Computed values

compound & space group & case & functional & remark & result \\
\hline
Ge₆C & C2/m & arsenic replacing germanium (AsGe) (site 5 of 6), substitution level 1/24 & optB88-vdW & - & D(E) averaged from about 0.4 eV below to about 0.4 eV above E_F 0.110 states/eV per atom \\
Ni3GaTe2 & - & sheet & HSE12s & - & D(E) averaged from about 0.4 eV below to about 0.4 eV above E_F 0.398 states/eV per atom \\
ordered Sn₀.₂₅Ge₀.₇₅ & R3m & phosphorus replacing germanium (PGe) (next to 4 Ge), 16.7% P doping & r2SCAN meta-GGA & - & D(E) averaged from about 0.4 eV below to about 0.4 eV above E_F 0.164 states/eV per atom \\
LaAg2Zn & R-3m & neutral Zn vacancy, 32-atom cell & DFT (PBEsol) & - & D(E) averaged from about 0.4 eV below to about 0.4 eV above E_F 0.655 states/eV per atom \\
full-Heusler MnCo₂Al & - & magnesium replacing manganese (MgMn), substitution level 1/8 & DFT (PBEsol) & - & D(E) averaged from about 0.4 eV below to about 0.4 eV above E_F 0.747 states/eV per atom; spin polarization around the Fermi energy 62.48 %; total magnetic moment per cell 27.12 μ_B; maximum spin magnetic moment on a single atom 2.674 μ_B \\
SrCuO₂ & Cmcm & iron replacing copper (FeCu), substitution level 1/8 & DFT-LDA & - & D(E) averaged from about 0.4 eV below to about 0.4 eV above E_F 0.231 states/eV per atom; spin polarization around the Fermi energy -15.98 %; total magnetic moment per cell 2.804 μ_B; maximum spin magnetic moment on a single atom 2.631 μ_B \\
NbTe₅ & Cmcm & hafnium replacing niobium (HfNb), substitution level 1/6 & TM & doubtful: the cells may differ in a second way, such as a distortion that only some of them made, so their differences needn't come from the stated change & D(E) averaged from about 0.4 eV below to about 0.4 eV above E_F 0.367 states/eV per atom \\
Ni3Au3Te8 & R-3m & Bi substituting for Au (6-fold site), 1 in 6 & r2SCAN+SOC & - & D(E) averaged from about 0.4 eV below to about 0.4 eV above E_F 0.587 states/eV per atom \\
Ge₃SiC & Cm & nitrogen replacing carbon (NC) (next to 3 Ge and 1 Si), substitution level 1/6 & GFN1-xTB (tight binding) & - & D(E) averaged from about 0.4 eV below to about 0.4 eV above E_F 0.129 states/eV per atom \\
NbVAu₁₀ & C2/m & - & DFT-LDA & not the ground state & D(E) averaged from about 0.4 eV below to about 0.4 eV above E_F 0.811 states/eV per atom; spin polarization around the Fermi energy 20.94 %; maximum spin magnetic moment on a single atom 2.155 μ_B \\
NbMn₈Ru₃ & P3m1 & neutral vacancy on the manganese sublattice (VMn) (site 1 of 4), simulation box of 36 atoms & r2SCAN+rVV10 & - & D(E) averaged from about 0.4 eV below to about 0.4 eV above E_F 1.097 states/eV per atom \\
L12 FePd₃ & - & platinum replacing iron (PtFe), substitution level 1/8 & DFT (PBEsol) & - & D(E) averaged from about 0.4 eV below to about 0.4 eV above E_F 1.011 states/eV per atom; spin polarization around the Fermi energy -41.28 %; total magnetic moment per cell 30.52 μ_B; maximum spin magnetic moment on a single atom 3.348 μ_B \\